First-principles data

When an O atom (bonded to 1 In, 1 Ga and 2 Zn; 3.64 Å from the defect) at an O vacancy (charge +2; the missing O was bonded to 1 In, 1 Ga and 2 Zn; nearest metals Zn at 2.1 Å, Zn at 2.3 Å, Ga at 2.3 Å, In at 2.6 Å and Ga at 2.9 Å) in non-crystalline In–Ga–Zn oxide with [In]:[Ga]:[Zn] = 1:1:4 is calculated with r²SCAN (remark: not checked against measurements; a learned potential made the glass; without the cell's charged background, about 0.2 eV higher per unit of positive charge; with the core hole its sign may differ), the O 1s binding energy shift without final-state effects, relative to the O average in the defect-free film is 0.60 eV and the ΔE$_B$(O 1s, initial state) with respect to the same site in the defect-free cell is 0.10 eV. We ran r²SCAN on an O atom (bonded to 1 In, 1 Ga and 2 Zn; 3.96 Å from the defect) at an O vacancy holding one H (charge +1; as H on metal; the missing O was bonded to 1 In, 1 Ga and 1 Zn; nearest metals Ga at 1.9 Å, In at 2.1 Å, Zn at 2.2 Å, Ga at 3.5 Å and Zn at 3.6 Å) in non-crystalline In–Ga–Zn oxide with [In]:[Ga]:[Zn] = 1:4:1 (remark: not checked against measurements; a learned potential made the glass; without the cell's charged background, about 0.2 eV higher per unit of positive charge; with the core hole its sign may differ) and found that its O 1s binding energy shift without final-state effects, relative to the O average in the defect-free film is 0.24 eV and its ΔE$_B$(O 1s, initial state) with respect to the same site in the defect-free cell is 0.11 eV. When an O atom (bonded to 1 In and 2 Ga; 2.81 Å from the defect) at an O vacancy (charge +2; the missing O was bonded to 2 In and 1 Ga; nearest metals In at 2.2 Å, In at 2.3 Å, Ga at 2.8 Å, Ga at 3.3 Å and Ga at 3.5 Å) in a-InGaO (In:Ga = 1:2) is calculated with r²SCAN (remark: not checked against measurements; a learned potential made the glass; includes a lasting rearrangement of the glass; without the cell's charged background, about 0.2 eV higher per unit of positive charge; with the core hole its sign may differ), the O 1s binding energy shift without final-state effects, relative to the O average in the defect-free film is 0.02 eV and the ΔE$_B$(O 1s, initial state) with respect to the same site in the defect-free cell is 0.25 eV. We ran r²SCAN on an O atom (bonded to 1 Ga and 3 Zn; 2.57 Å from the defect) at an O vacancy (charge 0; the missing O was bonded to 2 Ga and 2 Zn; nearest metals Ga at 1.2 Å, Ga at 1.6 Å, Zn at 2.4 Å, Zn at 2.4 Å and Zn at 3.4 Å) in a-GaZnO (Ga:Zn = 1:1) (remark: not checked against measurements; a learned potential made the glass; with the core hole its sign may differ) and found that its O 1s binding energy shift without final-state effects, relative to the O average in the defect-free film is 0.21 eV and its ΔE$_B$(O 1s, initial state) with respect to the same site in the defect-free cell is 0.08 eV. When an O atom (bonded to 1 In, 1 Ga and 1 Zn; to 2 In, 1 Ga and 1 Zn without the defect; 3.24 Å from the defect) at an O vacancy holding one H (charge -1; as H on metal; the missing O was bonded to 3 In and 1 Ga; nearest metals Ga at 2.0 Å, In at 2.3 Å, In at 2.3 Å, In at 2.4 Å and Ga at 2.8 Å) in amorphous In-Ga-Zn oxide (In:Ga:Zn = 2:3:1) is calculated with r²SCAN (remark: not checked against measurements; a learned potential made the glass; it may ionize in a larger cell; metals trap two of the electrons, and in HSE06 such forms are almost never as stable as charge +1; includes a lasting rearrangement of the glass; without the cell's charged background, about 0.2 eV higher per unit of positive charge; with the core hole its sign may differ), the O 1s binding energy shift without final-state effects, relative to the O average in the defect-free film is -0.72 eV and the ΔE$_B$(O 1s, initial state) with respect to the same site in the defect-free cell is -0.26 eV. When an O atom (bonded to 4 Zn; 3.93 Å from the defect) at interstitial H (charge -1; as a hydroxyl; nearest metals Zn at 2.3 Å, Zn at 2.4 Å, Ga at 2.6 Å, Zn at 2.6 Å and In at 3.0 Å) in amorphous In-Ga-Zn oxide (In:Ga:Zn = 1:3:6) is calculated with r²SCAN (remark: not checked against measurements; a learned potential made the glass; metals trap two of the electrons, and in HSE06 such forms are almost never as stable as charge +1; includes a lasting rearrangement of the glass; without the cell's charged background, about 0.2 eV higher per unit of positive charge; with the core hole its sign may differ), the O 1s binding energy shift without final-state effects, relative to the O average in the defect-free film is -0.34 eV and the ΔE$_B$(O 1s, initial state) with respect to the same site in the defect-free cell is -0.13 eV. When an O atom (bonded to 3 In; 3.63 Å from the defect) at an O vacancy (charge +2; the missing O was bonded to 3 In and 1 Ga; nearest metals In at 2.0 Å, In at 2.0 Å, Ga at 2.2 Å, In at 2.6 Å and Ga at 3.7 Å) in a-InGaO (In:Ga = 3:1) is calculated with r²SCAN (remark: not checked against measurements; a learned potential made the glass; without the cell's charged background, about 0.2 eV higher per unit of positive charge; with the core hole its sign may differ), the O 1s binding energy shift without final-state effects, relative to the O average in the defect-free film is -0.65 eV and the ΔE$_B$(O 1s, initial state) with respect to the same site in the defect-free cell is -0.11 eV. When an O atom (bonded to 1 Ga and 2 Zn; 3.14 Å from the defect) at an O vacancy with one H 2.1 Å away (charge -1; as H on metal; the missing O was bonded to 1 Ga and 3 Zn; the metals nearest to the vacant site are Ga at 1.5 Å, Zn at 1.7 Å, Zn at 1.8 Å, Zn at 2.0 Å and Zn at 3.3 Å) in non-crystalline In–Ga–Zn oxide with [In]:[Ga]:[Zn] = 1:1:2 is calculated with r²SCAN (remark: not checked against measurements; a learned potential made the glass; it may ionize in a larger cell; metals trap two of the electrons, and in HSE06 such forms are almost never as stable as charge +1; without the cell's charged background, about 0.2 eV higher per unit of positive charge; with the core hole its sign may differ), the O 1s binding energy shift without final-state effects, relative to the O average in the defect-free film is -0.47 eV and the ΔE$_B$(O 1s, initial state) with respect to the same site in the defect-free cell is -0.01 eV. When an O atom (bonded to 3 Ga; to 2 Ga without the defect; 3.98 Å from the defect) at interstitial H (charge +1; as a hydroxyl; nearest metals Ga at 2.5 Å, Ga at 2.6 Å, In at 2.8 Å, Ga at 2.8 Å and Ga at 2.8 Å) in a-InGaO (In:Ga = 1:5) is calculated with r²SCAN (remark: not checked against measurements; a learned potential made the glass; includes a lasting rearrangement of the glass; without the cell's charged background, about 0.2 eV higher per unit of positive charge; with the core hole its sign may differ), the O 1s binding energy shift without final-state effects, relative to the O average in the defect-free film is 0.05 eV and the ΔE$_B$(O 1s, initial state) with respect to the same site in the defect-free cell is 0.24 eV. When an O atom (bonded to 2 In and 2 Ga; 2.66 Å from the defect) at an O vacancy holding one H (charge +1; as H on metal; the missing O was bonded to 2 In and 1 Ga; nearest metals In at 1.9 Å, Ga at 2.0 Å, In at 2.5 Å, In at 3.4 Å and In at 3.4 Å) in a-InGaO (In:Ga = 2:1) is calculated with r²SCAN (remark: not checked against measurements; a learned potential made the glass; without the cell's charged background, about 0.2 eV higher per unit of positive charge; with the core hole its sign may differ), the O 1s binding energy shift without final-state effects, relative to the O average in the defect-free film is -0.04 eV and the ΔE$_B$(O 1s, initial state) with respect to the same site in the defect-free cell is 0.20 eV. We ran r²SCAN on an O atom (bonded to 3 In and 1 Zn; 3.04 Å from the defect) at an O vacancy with one H 2.8 Å away (charge -1; as H on metal; the missing O was bonded to 3 In; the metals nearest to the vacant site are In at 1.4 Å, Zn at 2.0 Å, Zn at 2.4 Å, In at 2.5 Å and Zn at 3.2 Å) in a-InZnO (In:Zn = 2:1) (remark: not checked against measurements; a learned potential made the glass; the structure isn't a minimum in HSE06; it may ionize in a larger cell; metals trap two of the electrons, and in HSE06 such forms are almost never as stable as charge +1; without the cell's charged background, about 0.2 eV higher per unit of positive charge; with the core hole its sign may differ) and found that its O 1s binding energy shift without final-state effects, relative to the O average in the defect-free film is 0.30 eV and its ΔE$_B$(O 1s, initial state) with respect to the same site in the defect-free cell is 0.03 eV. We ran r²SCAN on an O atom (bonded to 2 In and 2 Zn; 2.83 Å from the defect) (the lower in shift of 2 such) at an O vacancy holding one H (charge -1; as H on metal; the missing O was bonded to 1 In and 3 Zn; nearest metals Zn at 1.9 Å, Zn at 2.1 Å, In at 2.3 Å, Zn at 2.4 Å and Zn at 2.8 Å) in a-InZnO (In:Zn = 1:2) (remark: not checked against measurements; a learned potential made the glass; it may ionize in a larger cell; metals trap two of the electrons, and in HSE06 such forms are almost never as stable as charge +1; without the cell's charged background, about 0.2 eV higher per unit of positive charge; with the core hole its sign may differ) and found that its O 1s binding energy shift without final-state effects, relative to the O average in the defect-free film is 0.34 eV and its ΔE$_B$(O 1s, initial state) with respect to the same site in the defect-free cell is 0.18 eV. We ran r²SCAN on an O atom (bonded to 2 In and 1 Ga; 3.99 Å from the defect) at an O vacancy with one H 2.2 Å away (charge -1; as H on metal; the missing O was bonded to 2 In and 1 Zn; the metals nearest to the vacant site are Zn at 1.7 Å, In at 2.0 Å, In at 2.4 Å, Zn at 2.9 Å and Ga at 3.5 Å) in non-crystalline In–Ga–Zn oxide with [In]:[Ga]:[Zn] = 2:1:2 (remark: not checked against measurements; a learned potential made the glass; metals trap two of the electrons, and in HSE06 such forms are almost never as stable as charge +1; without the cell's charged background, about 0.2 eV higher per unit of positive charge; with the core hole its sign may differ) and found that its O 1s binding energy shift without final-state effects, relative to the O average in the defect-free film is -0.02 eV and its ΔE$_B$(O 1s, initial state) with respect to the same site in the defect-free cell is 0.00 eV. When an O atom (bonded to 1 In and 3 Zn; 2.79 Å from the defect) at interstitial H (charge +1; as a hydroxyl; nearest metals Zn at 2.3 Å, Zn at 2.5 Å, In at 2.6 Å, In at 2.9 Å and Zn at 2.9 Å) in a-InZnO (In:Zn = 1:3) is calculated with r²SCAN (remark: not checked against measurements; a learned potential made the glass; includes a lasting rearrangement of the glass; without the cell's charged background, about 0.2 eV higher per unit of positive charge; with the core hole its sign may differ), the O 1s binding energy shift without final-state effects, relative to the O average in the defect-free film is -0.08 eV and the ΔE$_B$(O 1s, initial state) with respect to the same site in the defect-free cell is 0.00 eV. When an O atom (bonded to 1 In, 1 Ga and 1 Zn; to 2 In and 1 Ga without the defect; 1.99 Å from the defect) at an O vacancy (charge +2; the missing O was bonded to 2 In, 1 Ga and 1 Zn; nearest metals Zn at 2.2 Å, Ga at 2.3 Å, In at 2.5 Å, In at 2.5 Å and Ga at 3.2 Å) in non-crystalline In–Ga–Zn oxide with [In]:[Ga]:[Zn] = 4:1:1 is calculated with r²SCAN (remark: not checked against measurements; a learned potential made the glass; includes a lasting rearrangement of the glass; without the cell's charged background, about 0.2 eV higher per unit of positive charge; with the core hole its sign may differ), the O 1s binding energy shift without final-state effects, relative to the O average in the defect-free film is 0.01 eV and the ΔE$_B$(O 1s, initial state) with respect to the same site in the defect-free cell is -0.06 eV. When an O atom (of a hydroxyl; neighbours In at 2.11 Å (which has 5 O), In at 2.25 Å (4 O), In at 2.46 Å (5 O); H at 1.027 Å; 1.03 Å from the defect) at interstitial H (charge -1; as a hydroxyl; nearest metals In at 2.5 Å, In at 2.7 Å, In at 2.8 Å, In at 2.9 Å and In at 2.9 Å) in In$_2$O$_3$ (amorphous) is calculated with r²SCAN (remark: not checked against measurements; a learned potential made the glass; it may ionize in a larger cell; metals trap two of the electrons, and in HSE06 such forms are almost never as stable as charge +1; includes a lasting rearrangement of the glass; without the cell's charged background, about 0.2 eV higher per unit of positive charge; with the core hole its sign may differ), the O 1s binding energy shift without final-state effects, relative to the O average in the defect-free film is 0.39 eV and the ΔE$_B$(O 1s, initial state) with respect to the same site in the defect-free cell is -0.10 eV. We ran r²SCAN on an O atom (bonded to 2 In and 2 Zn; 3.26 Å from the defect) at an O vacancy (charge 0; the missing O was bonded to 1 In and 2 Zn; nearest metals In at 1.3 Å, Zn at 1.7 Å, Zn at 2.7 Å, Zn at 2.8 Å and Zn at 3.2 Å) in non-crystalline In–Ga–Zn oxide with [In]:[Ga]:[Zn] = 5:1:6 (remark: not checked against measurements; a learned potential made the glass; includes a lasting rearrangement of the glass; with the core hole its sign may differ) and found that its O 1s binding energy shift without final-state effects, relative to the O average in the defect-free film is -0.07 eV and its ΔE$_B$(O 1s, initial state) with respect to the same site in the defect-free cell is -0.11 eV. We ran r²SCAN on an O atom (bonded to 1 In and 2 Zn; 3.44 Å from the defect) at an O vacancy (charge 0; the missing O was bonded to 1 In and 3 Zn; nearest metals In at 1.5 Å, Zn at 1.9 Å, Zn at 2.2 Å, Zn at 2.9 Å and Zn at 3.3 Å) in a-InZnO (In:Zn = 1:1) (remark: not checked against measurements; a learned potential made the glass; with the core hole its sign may differ) and found that its O 1s binding energy shift without final-state effects, relative to the O average in the defect-free film is -0.51 eV and its ΔE$_B$(O 1s, initial state) with respect to the same site in the defect-free cell is -0.04 eV. When an O atom (bonded to 4 In; 2.97 Å from the defect) at an O vacancy holding one H (charge -1; as H on metal; the missing O was bonded to 3 In; nearest metals In at 1.7 Å, In at 1.9 Å, In at 2.3 Å, Zn at 3.0 Å and In at 3.8 Å) in a-InZnO (In:Zn = 5:1) is calculated with r²SCAN (remark: not checked against measurements; a learned potential made the glass; it may ionize in a larger cell; metals trap two of the electrons, and in HSE06 such forms are almost never as stable as charge +1; without the cell's charged background, about 0.2 eV higher per unit of positive charge; with the core hole its sign may differ), the O 1s binding energy shift without final-state effects, relative to the O average in the defect-free film is -0.04 eV and the ΔE$_B$(O 1s, initial state) with respect to the same site in the defect-free cell is -0.06 eV. When an O atom (bonded to 3 Ga; 2.93 Å from the defect) at an O vacancy holding one H (charge +1; as H on metal; the missing O was bonded to 3 Ga; nearest metals Ga at 1.7 Å, Ga at 2.3 Å, Ga at 2.5 Å, Ga at 2.9 Å and Ga at 3.3 Å) in a-GaZnO (Ga:Zn = 5:1) is calculated with r²SCAN (remark: not checked against measurements; a learned potential made the glass; without the cell's charged background, about 0.2 eV higher per unit of positive charge; with the core hole its sign may differ), the O 1s binding energy shift without final-state effects, relative to the O average in the defect-free film is -0.75 eV and the ΔE$_B$(O 1s, initial state) with respect to the same site in the defect-free cell is -0.04 eV. We ran r²SCAN on an O atom (bonded to 2 In, 1 Ga and 1 Zn; 2.66 Å from the defect) at an O vacancy (charge +2; the missing O was bonded to 1 In and 2 Ga; nearest metals In at 2.4 Å, Ga at 2.4 Å, Zn at 2.7 Å, Zn at 2.8 Å and Zn at 3.0 Å) in non-crystalline In–Ga–Zn oxide with [In]:[Ga]:[Zn] = 1:2:1 (remark: not checked against measurements; a learned potential made the glass; without the cell's charged background, about 0.2 eV higher per unit of positive charge; with the core hole its sign may differ) and found that its O 1s binding energy shift without final-state effects, relative to the O average in the defect-free film is -0.09 eV and its ΔE$_B$(O 1s, initial state) with respect to the same site in the defect-free cell is 0.16 eV. When an O atom (bonded to 1 In and 2 Ga; 3.83 Å from the defect) at interstitial H (charge +1; as a hydroxyl; nearest metals Zn at 2.4 Å, In at 2.6 Å, Zn at 2.8 Å, Ga at 3.2 Å and Ga at 3.4 Å) in non-crystalline In–Ga–Zn oxide with [In]:[Ga]:[Zn] = 3:2:1 is calculated with r²SCAN (remark: not checked against measurements; a learned potential made the glass; without the cell's charged background, about 0.2 eV higher per unit of positive charge; with the core hole its sign may differ), the O 1s binding energy shift without final-state effects, relative to the O average in the defect-free film is 0.55 eV and the ΔE$_B$(O 1s, initial state) with respect to the same site in the defect-free cell is 0.24 eV. When an O atom (bonded to 1 Ga and 2 Zn; 3.34 Å from the defect) (the lower in shift of 2 such) at interstitial H (charge +1; as a hydroxyl; nearest metals Zn at 2.4 Å, Ga at 2.5 Å, Zn at 2.6 Å, Zn at 2.6 Å and Zn at 2.8 Å) in a-GaZnO (Ga:Zn = 1:5) is calculated with r²SCAN (remark: not checked against measurements; a learned potential made the glass; includes a lasting rearrangement of the glass; without the cell's charged background, about 0.2 eV higher per unit of positive charge; with the core hole its sign may differ), the O 1s binding energy shift without final-state effects, relative to the O average in the defect-free film is -0.49 eV and the ΔE$_B$(O 1s, initial state) with respect to the same site in the defect-free cell is -0.07 eV. When an O atom (bonded to 2 Ga and 1 Zn; 2.85 Å from the defect) at an O vacancy holding one H (charge +1; as H on metal; the missing O was bonded to 3 Ga; nearest metals Ga at 1.7 Å, Ga at 2.1 Å, Ga at 3.0 Å, Ga at 3.0 Å and Zn at 3.1 Å) in a-GaZnO (Ga:Zn = 2:1) is calculated with r²SCAN (remark: not checked against measurements; a learned potential made the glass; without the cell's charged background, about 0.2 eV higher per unit of positive charge; with the core hole its sign may differ), the O 1s binding energy shift without final-state effects, relative to the O average in the defect-free film is 0.09 eV and the ΔE$_B$(O 1s, initial state) with respect to the same site in the defect-free cell is 0.05 eV. We ran r²SCAN on an O atom (bonded to 2 In and 1 Ga; 3.66 Å from the defect) at an O vacancy (charge +2; the missing O was bonded to 1 In and 3 Ga; nearest metals Ga at 2.2 Å, Ga at 2.3 Å, Ga at 2.3 Å, In at 2.7 Å and Ga at 3.0 Å) in a-InGaO (In:Ga = 1:1) (remark: not checked against measurements; a learned potential made the glass; without the cell's charged background, about 0.2 eV higher per unit of positive charge; with the core hole its sign may differ) and found that its O 1s binding energy shift without final-state effects, relative to the O average in the defect-free film is 0.13 eV and its ΔE$_B$(O 1s, initial state) with respect to the same site in the defect-free cell is 0.18 eV. We ran r²SCAN on an O atom (bonded to 1 In and 2 Ga; 3.53 Å from the defect) at an O vacancy with one H 3.9 Å away (charge -1; as H on metal; the missing O was bonded to 2 In and 1 Ga; the metals nearest to the vacant site are In at 1.6 Å, In at 2.0 Å, In at 2.9 Å, In at 3.5 Å and Ga at 3.5 Å) in low-density amorphous InGaZnO$_4$ (5.24 g/cm³) (remark: not checked against measurements; a learned potential made the glass; metals trap two of the electrons, and in HSE06 such forms are almost never as stable as charge +1; without the cell's charged background, about 0.2 eV higher per unit of positive charge; with the core hole its sign may differ) and found that its O 1s binding energy shift without final-state effects, relative to the O average in the defect-free film is -0.14 eV and its ΔE$_B$(O 1s, initial state) with respect to the same site in the defect-free cell is -0.54 eV. We ran r²SCAN on an O atom (bonded to 2 Ga and 1 Zn; 3.01 Å from the defect) at interstitial H (charge -1; as H on metal; nearest metals Zn at 1.6 Å, Zn at 1.8 Å, Ga at 3.2 Å, Ga at 3.4 Å and Zn at 3.5 Å) in amorphous Ga-Zn oxide (Ga:Zn = 1:2) (remark: not checked against measurements; a learned potential made the glass; usually not the lowest form at this charge; includes a lasting rearrangement of the glass; without the cell's charged background, about 0.2 eV higher per unit of positive charge; with the core hole its sign may differ) and found that its O 1s binding energy shift without final-state effects, relative to the O average in the defect-free film is 0.02 eV and its ΔE$_B$(O 1s, initial state) with respect to the same site in the defect-free cell is -0.01 eV. When an O atom (bonded to 1 In, 1 Ga and 2 Zn; 3.27 Å from the defect) at an O vacancy (charge +2; the missing O was bonded to 1 In, 1 Ga and 1 Zn; nearest metals In at 2.3 Å, Zn at 2.7 Å, Zn at 2.7 Å, Ga at 3.2 Å and Ga at 3.4 Å) in non-crystalline In–Ga–Zn oxide with [In]:[Ga]:[Zn] = 4:2:3 is calculated with r²SCAN (remark: not checked against measurements; a learned potential made the glass; includes a lasting rearrangement of the glass; without the cell's charged background, about 0.2 eV higher per unit of positive charge; with the core hole its sign may differ), the O 1s binding energy shift without final-state effects, relative to the O average in the defect-free film is 0.26 eV and the ΔE$_B$(O 1s, initial state) with respect to the same site in the defect-free cell is -0.10 eV. When an O atom (bonded to 1 In and 3 Zn; 2.57 Å from the defect) at interstitial H (charge -1; as H on metal; nearest metals Zn at 1.7 Å, Ga at 1.8 Å, In at 2.6 Å, Ga at 3.0 Å and Zn at 3.0 Å) in non-crystalline In–Ga–Zn oxide with [In]:[Ga]:[Zn] = 2:1:3 is calculated with r²SCAN (remark: not checked against measurements; a learned potential made the glass; usually not the lowest form at this charge; without the cell's charged background, about 0.2 eV higher per unit of positive charge; with the core hole its sign may differ), the O 1s binding energy shift without final-state effects, relative to the O average in the defect-free film is -0.23 eV and the ΔE$_B$(O 1s, initial state) with respect to the same site in the defect-free cell is -0.13 eV. We ran r²SCAN on an O atom (bonded to 3 Ga; 2.79 Å from the defect) (the higher in shift of 2 such) at an O vacancy holding one H (charge +1; as H on metal; the missing O was bonded to 3 Ga; nearest metals Ga at 1.9 Å, Ga at 2.2 Å, Ga at 2.2 Å, Ga at 3.2 Å and Ga at 3.4 Å) in amorphous Ga2O3 (remark: not checked against measurements; a learned potential made the glass; without the cell's charged background, about 0.2 eV higher per unit of positive charge; with the core hole its sign may differ) and found that its O 1s binding energy shift without final-state effects, relative to the O average in the defect-free film is 0.35 eV and its ΔE$_B$(O 1s, initial state) with respect to the same site in the defect-free cell is -0.12 eV.